Calculated properties

- Sc$_{3}$Co$_{2}$Si$_{4}$ (scandium cobalt silicide) [C2/m], (010) surface, 5.8 Å thick film: r2SCAN meta-GGA work function Φ 4.20 eV
- Zr$_{2}$Sb (zirconium antimonide) [I4/mmm], (100) surface, 8.2 Å thick film: r2SCAN+SOC work function Φ 3.70 eV